Calculated properties

With r2SCAN+rVV10, we obtain for hexagonal rubidium gold sulfide Rb₄Au₆S₅ (P6̄2c) a stiffness coefficient c11 of 34.9 GPa, a stiffness coefficient c12 of 17.4 GPa, a stiffness coefficient c13 of 17.4 GPa, a stiffness coefficient c33 of 31.3 GPa and a stiffness coefficient c44 of 9.0 GPa.
With r²SCAN, we obtain for Sr2CoCuSn4 (Amm2) a mean Bader charge on strontium atoms of 1.39 e, a mean Bader charge on cobalt atoms of -0.34 e, a mean Bader charge on copper atoms of -0.46 e and a mean Bader charge on tin atoms of -0.49 e.
Calculations on C8H20Br2CoO6 (P-1) with r2SCAN+rVV10 yield a Br quadrupolar coupling magnitude of 95.4 MHz and a position of the highest-frequency peak in the bromine NQR spectrum of 50.0 MHz.
With r2SCAN+U, we obtain for monoclinic indium neptunium fluoride In₃NpF₇ (Cm) a 5s orbital population per In atom (occupied states) of 1.7, a barycentre of the filled part of the In 5s band referenced to the valence band edge Ev of -1.61 eV, a 5p orbital population per In atom (occupied states) of 0.6, a barycentre of the filled part of the In 5p band referenced to the valence band edge Ev of -3.22 eV, a 6d orbital population per Np atom (occupied states) of 1.2 and a barycentre of the filled part of the Np 6d band referenced to the valence band edge Ev of -5.39 eV.
With r2SCAN+rVV10, we obtain for LaMg2Bi3 (Pmc21) an imaginary part of the dielectric constant due to interband transitions at 3 eV of 17 and an imaginary part of the dielectric constant due to interband transitions at 5 eV of 7.9.
With r²SCAN, we obtain for Sc5Co4Sn (P4/mmm) a volume-specific absorption cross-section σ_abs/V of a small sphere in H₂O (400–700 nm) of 11 μm²/μm³ and a volume-specific absorption cross-section σ_abs/V of a small sphere in H₂O (700–1350 nm) of 5.7 μm²/μm³.
Calculations on monoclinic TiNbIn intermetallic (C2/m) with r²SCAN yield an interband ε2 averaged over 800–2500 nm of 39.
Calculations on Ba3Ga4 (Immm) with r²SCAN yield a mean Bader charge on barium atoms of 1.14 e and a mean Bader charge on gallium atoms of -0.86 e.
Calculations on rhombohedral cesium potassium cerium iodide CsK₂CeI₆ (R3) with r2SCAN+U yield a theoretical E_gap of 2.1 eV.
With r²SCAN, we obtain for triclinic TiV₁₂Mo₆ intermetallic (P1̄) a main component Vzz of the EFG tensor at Ti of 0.77 ×10²¹ V/m², an EFG asymmetry parameter η at the Ti site of 0.44, a Ti quadrupolar coupling magnitude of 4.62 MHz and a position of the highest-frequency peak in the titanium NQR spectrum of 0.971 MHz.
With r²SCAN, we obtain for hexagonal Y₄SiN₃ (P6₃/mmc) a main component Vzz of the EFG tensor at Si of -9.56 ×10²¹ V/m² and an EFG asymmetry parameter η at the Si site of 0.00.
Calculations on Rb3Np2PuS6 (C2/m) with r2SCAN+rVV10 yield a minimum Pu–S interatomic distance of 2.82 Å, a minimum Np–S interatomic distance of 2.83 Å and a minimum Rb–S interatomic distance of 3.33 Å.